{"formula": "gaseous Cr(C7H5N)2 (C7H5N has SMILES N#Cc1ccccc1)", "case": "from the solid, SG P21/c, 4 formula units in the primitive cell", "xc": "rev-vdW-DF2", "dipole moment [D]": 4.66, "lowest harmonic wavenumber [cm-1]": 27, "mean Cr-C bond length [Å]": 2.137}
{"formula": "α-cristobalite SiO2(101) with 4.9 Cl per nm²", "case": "etch step (*O)3SiCl + HF(g) + NH3(g) → (*O)2SiClF + *OH + NH3(g) (HF breaking the Si-O back bond, with NH3 as the proton's relay), 1.63 nm² cell", "xc": "r2SCAN+rVV10", "length of the new Si-F bond in the product [Å]": 1.59, "length of the new O-H bond in the product [Å]": 0.96}